{"compound": "LiCuTa₂O₆", "space_group": "R3, No. 146", "method": "r2SCAN", "net spin moment [μ_B/atom]": 0.00}